Simulation summary

1. MgCd2ZnTe2S2 [Cmm2]: SCAN+rVV10 CBM effective mass 0.15 m₀